Calculated properties

We ran PBEsol+D3 on RbKCdSn [#38] (remark: doubtful: the gap is so narrow that the bands may be crossed or inverted) and found that its theoretical E_g is 0.03 eV.
When a sheet of NbWSSe3 [Pmn21] (4 layers) is calculated with HSE06+D3(BJ), the theoretical E_g is 0.00 eV.